First-principles data

DFT (PBEsol) gives rhombohedral Pb$_{3}$Se$_{4}$Sn$_{2}$Te in R3m a mean atomic volume of 28.5 Å³/atom.
DFT (PBEsol) gives orthorhombic AlGa$_{2}$Pt$_{3}$Zr$_{3}$ in Amm2 a mean atomic volume of 17.3 Å³/atom.
PET-MAD-S 1.6 (machine-learned potential) predicts that CsKMg2As2 in P4mm has a mean atomic volume of 29.4 Å³/atom.
r2SCAN meta-GGA predicts that monoclinic AlGaO$_{8}$Sb$_{2}$ in Cm has a mean atomic volume of 12.1 Å³/atom.